Calculated properties

Task: estimate the DFT-PBEsol result for the (100) surface of orthorhombic Cd$_3$Hg$_2$S$_5$ (space group Imm2) (8.3-Å-thick slab).
Answer: electron affinity χ 4.60 eV

Q: What does DFT (r2SCAN) give for orthorhombic Sr$_2$Au$_4$Ga$_3$Ge (space group C222)?
A: The cell parameter a is 6.410 Å, the b-axis lattice constant is 6.415 Å and the c-axis length is 10.44 Å.